Task: estimate the PBEsol on HSE06 geometries result for substitutional Cd in diamond-cubic Ge (at the measured lattice, charge 0, spin 1, about C3v symmetry, nucleus: Ge with 4 Ge at 2.44 to 2.46 Å, 2.44 Å from the atom with the most spin, mean of 6 alike) (remark: probably depends on the cell's size; sensitive to the k-mesh).
Answer: integrated spin magnetization in the atom's Voronoi volume 0.031 electrons

Task: estimate the hybrid DFT (HSE06) result for a pair made of Cd incorporated on the Ga sublattice and Cd incorporated on the Ga sublattice in cubic GaP (charge -1, spin 1/2, about C2v symmetry, nucleus: Ga with 4 P at 2.33 to 2.37 Å, 4.48 Å from the atom with the most spin, mean of 4 alike).
Answer: integrated spin magnetization in the atom's Voronoi volume -0.002 electrons, Ns↑ − Ns↓ in the atom's PAW sphere -0.001 electrons, integrated p spin density inside the atomic PAW sphere -0.003 electrons and integrated d spin density inside the atomic PAW sphere 0.003 electrons

Q: What does r2SCAN on HSE06 geometries give for a pair made of substitutional Au and interstitial Fe in Si-I (charge 0, spin 3/2, about Cs symmetry, nucleus: Si with 3 Si at 2.33 to 2.34 Å, 1 Au at 2.42 Å and 1 Fe at 2.91 Å, 2.91 Å from the atom with the most spin)?
A: The integrated spin magnetization in the atom's Voronoi volume is 0.060 electrons.

Q: What does hybrid DFT (HSE06) give for F on O's site next to Ti on Hf's site in monoclinic HfO2 (space group P21/c) (charge -1, spin 1, on the O site with 3 Hf at a mean 2.08 Å, about C1 symmetry, nucleus: Hf with 7 O at 2.07 to 2.27 Å, 3.31 Å from the atom with the most spin)?
A: The integrated spin magnetization in the atom's Voronoi volume is 0.010 electrons and the integrated d spin density inside the atomic PAW sphere is 0.010 electrons.

Task: estimate the r2SCAN on HSE06 geometries result for a pair made of Mg incorporated on the Hf sublattice and Ta incorporated on the Hf sublattice in HfZrO4 (space group Pc) (polar orthorhombic phase, Hf and Zr in alternate (001) planes, charge -2, spin 1/2, about C1 symmetry, nucleus: Hf with 7 O at 2.04 to 2.27 Å, 3.8 Å from the atom with the most spin).
Answer: integrated spin magnetization in the atom's Voronoi volume 0.006 electrons

Task: estimate the hybrid DFT (HSE06) result for a pair made of P incorporated on the Si sublattice and interstitial H in 3C-SiC (3C polytype, charge +1, spin 1/2, about C3v symmetry, nucleus: Si with 4 C at 1.86 to 1.92 Å, 2.66 Å from the atom with the most spin, mean of 3 alike) (remark: this charge is never the stable one).
Answer: integrated spin magnetization in the atom's Voronoi volume 0.033 electrons, Ns↑ − Ns↓ in the atom's PAW sphere 0.004 electrons, integrated p spin density inside the atomic PAW sphere 0.001 electrons and integrated d spin density inside the atomic PAW sphere 0.010 electrons

Q: What does hybrid DFT (HSE06) give for a pair made of Ge incorporated on the Si sublattice and S incorporated on the O sublattice in quartz (SiO2) (space group P3221) (charge +1, spin 1/2, about C1 symmetry, nucleus: Si with 3 O at 1.58 to 1.59 Å and 1 S at 2.18 Å, 2.18 Å from the atom with the most spin)?
A: The integrated spin magnetization in the atom's Voronoi volume is -0.002 electrons, the Ns↑ − Ns↓ in the atom's PAW sphere is -0.002 electrons, the integrated p spin density inside the atomic PAW sphere is -0.006 electrons and the integrated d spin density inside the atomic PAW sphere is -0.001 electrons.

Q: What does PBEsol on HSE06 geometries give for a pair made of N incorporated on the As sublattice and O incorporated on the As sublattice in ZB GaAs (charge 0, spin 1/2, about Cs symmetry, nucleus: Ga with 1 N at 2.07 Å and 2 As at 2.55 Å, with the most spin) (remark: this charge is never the stable one)?
A: The integrated spin magnetization in the atom's Voronoi volume is 0.336 electrons.

Task: estimate the hybrid DFT (HSE06) result for Mn incorporated on the Al sublattice in wurtzite AlN (space group P63mc) (charge -1, spin 5/2, about C3v symmetry, nucleus: Mn with 4 N at 2.06 to 2.08 Å, part of the defect and with the most spin).
Answer: integrated spin magnetization in the atom's Voronoi volume 4.529 electrons, Ns↑ − Ns↓ in the atom's PAW sphere 0.028 electrons, integrated p spin density inside the atomic PAW sphere 0.073 electrons and integrated d spin density inside the atomic PAW sphere 4.270 electrons

Q: What does PBEsol on HSE06 geometries give for a pair made of C incorporated on the Si sublattice and Ti incorporated on the Si sublattice in beta-Si3N4 (charge -3, spin 1/2, about C1 symmetry, nucleus: Si with 4 N at 1.65 to 1.75 Å, 3.08 Å from the atom with the most spin)?
A: The integrated spin magnetization in the atom's Voronoi volume is 0.006 electrons.

Task: estimate the DD-PBE0 on HSE06 geometries result for a pair made of interstitial H and interstitial O in cubic Y2O3 (charge 0, spin 1/2, about C1 symmetry, nucleus: Y with 7 O at 2.25 to 2.38 Å, 2.26 Å from the atom with the most spin) (remark: this charge is never the stable one).
Answer: integrated spin magnetization in the atom's Voronoi volume -0.009 electrons

Task: estimate the r2SCAN on HSE06 geometries result for a pair made of C incorporated on the Al sublattice and F incorporated on the O sublattice in sapphire (Al2O3) (charge +1, spin 1/2, about C1 symmetry, nucleus: F with 3 Al at 1.85 to 2.11 Å, part of the defect, 2.97 Å from the atom with the most spin).
Answer: integrated spin magnetization in the atom's Voronoi volume 0.001 electrons